According to r2SCAN+rVV10, a (001) slab of V2O5 (vanadium oxide) (No. 12) has an ionization potential (IP) of 8.88 eV.
According to r²SCAN, a (001) slab of BaV2O6 (barium vanadium oxide) (No. 21) has an ionization potential (IP) of 5.56 eV.
At the r²SCAN level, a (110) slab of BiO2 (bismuth oxide) (No. 15) shows an ionization potential (IP) of 5.13 eV.
According to r2SCAN+rVV10, a (101) slab of BaLaCuS3 (barium lanthanum copper sulfide) (No. 62) has an ionization potential (IP) of 4.32 eV.
According to r²SCAN, a (0001) slab of CsScTe2 (cesium scandium telluride) (No. 194) has an ionization potential (IP) of 1.16 eV.
According to r²SCAN, a (11-1) slab of FeGaO4 (iron gallium oxide) (No. 14) has an ionization potential (IP) of 7.81 eV.
According to r²SCAN, the (100) surface of rock-salt BaO (Fm-3m) has an ionization potential (IP) of 3.21 eV. Measurements on BaO (Fm-3m) find an ionisation energy of 5 eV (photoemission threshold).
According to r2SCAN+rVV10, the (100) surface of HgGeSe (Imm2) has an ionization potential (IP) of 4.84 eV.
According to r²SCAN, Ag3AsS4 (010) (No. 31) has an ionization potential (IP) of 5.75 eV.
At the r2SCAN+rVV10 level, BSe (0001) (No. 166) shows an ionization potential (IP) of 5.43 eV.
According to r²SCAN, the (10-12) surface of LaAlTeO6 (P-31c) has an ionization potential (IP) of 6.55 eV.
According to r2SCAN+rVV10, rock-salt MgS (100) has an ionization potential (IP) of 5.72 eV.
According to r²SCAN, the (010) surface of Zn2BeO3 (Cc) has an ionization potential (IP) of 6.57 eV.
At the r²SCAN level, the (120) surface of MgZn4S5 (I-4) shows an ionization potential (IP) of 6.40 eV.
At the r2SCAN+rVV10 level, a (102) slab of HgBeTe2 (mercury beryllium telluride) (No. 122) shows an ionization potential (IP) of 5.35 eV.
At the r²SCAN level, the (120) surface of KCu7Ga8O16 (C2/m) shows an ionization potential (IP) of 4.35 eV.
At the r²SCAN level, the (110) surface of ZnCN2 (I-42d) shows an ionization potential (IP) of 6.31 eV.
According to r²SCAN, Cu3O5B (100) (No. 14) has an ionization potential (IP) of 6.20 eV.
At the r²SCAN level, a (111) slab of ThTi2O6 (thorium titanium oxide) (No. 15) shows an ionization potential (IP) of 7.10 eV.
According to r²SCAN, a (010) slab of CsRuS2 (cesium ruthenium sulfide) (No. 15) has an ionization potential (IP) of 3.37 eV.
At the r²SCAN level, orthorhombic Ti2La2O7 (010) (No. 36) shows an ionization potential (IP) of 6.76 eV.
At the r2SCAN+rVV10 level, the (100) surface of Y2TeSe2 (Pnma) shows an ionization potential (IP) of 5.61 eV.
At the r²SCAN level, HgAg2GeSe2S2 (100) (No. 5) shows an ionization potential (IP) of 5.25 eV.
At the r²SCAN level, a (10-1) slab of Ca7ZnV8O16 (calcium zinc vanadium oxide) (No. 12) shows an ionization potential (IP) of 2.47 eV.
According to r²SCAN, Rh2O3(II)-type In2O3 (100) has an ionization potential (IP) of 5.97 eV. In experiments on In2O3 (Ia-3), the ionisation energy is 8.15 eV.
At the r²SCAN level, a (110) slab of Y3Al3Cr2O12 (yttrium aluminum chromium oxide) (No. 230) shows an ionization potential (IP) of 5.05 eV.
According to r²SCAN, the (01-12) surface of Ba3MgTa2O9 (P-3m1) has an ionization potential (IP) of 5.69 eV.
At the r2SCAN+U level, cubic CrN (100) shows an ionization potential (IP) of 3.79 eV.
According to r2SCAN+rVV10, alpha-AlNaO2 (0001) has an ionization potential (IP) of 1.71 eV.
According to r²SCAN, a (11-20) slab of Ca4FeO6 (calcium iron oxide) (No. 167) has an ionization potential (IP) of 3.21 eV.
At the r2SCAN+rVV10 level, a (010) slab of CsNdCdTe3 (cesium neodymium cadmium telluride) (No. 63) (remark: 4f levels left out) shows an ionization potential (IP) of 3.10 eV.
According to r²SCAN, a (010) slab of BaCoO2 (barium cobalt oxide) (No. 63) has an ionization potential (IP) of 1.54 eV.